Q: What does PET-MAD-S 1.6 (machine-learned potential) give for Na$_{2}$Mg$_{2}$SbAs (#51) (1 + 1 superlattice)?
A: The arithmetic mean of the Voigt and Reuss shear moduli is 12.72 GPa, the polycrystalline Young's modulus (Hill) is 33.35 GPa, the Poisson's ratio (Voigt–Reuss–Hill average) is 0.310, the isotropic aggregate V$_{P}$ is 3.789 km s⁻¹, the speed of sound (shear waves, polycrystal) is 1.986 km s⁻¹ and the Debye temperature from elastic wave velocities is 226.2 K.

Task: estimate the PET-OMat-S (machine-learned potential) result for titanium nickel silicide (TiNiSi) (#216).
Answer: arithmetic mean of the Voigt and Reuss shear moduli 90.04 GPa, polycrystalline Young's modulus (Hill) 222.2 GPa, C11 256.4 GPa, C12 80.35 GPa, C44 91.41 GPa and Poisson's ratio (Voigt–Reuss–Hill average) 0.234

Task: estimate the DFT-PBEsol result for Mn$_{2}$NiCuBiSb (#25) (1 + 1 superlattice).
Answer: DOS within ~0.4 eV of E$_{F}$ 0.371 states/eV per atom, spin polarization ratio near the Fermi energy -2.83 % and highest spin moment of any atom 3.872 μB

Task: estimate the PBE0@PBE result for a sheet of GaTe.
Answer: theoretical VBM–CBM gap 2.8 eV